Simulation summary

At the r2SCAN+SOC level, Ba2MgAgAl4 in C2/m (remark: doubtful: it includes the strain energy of another functional's geometry) shows a BaAgAl2–BaMgAl2 mixing energy (R-3m endmembers as reference) of 1.458 meV per atom.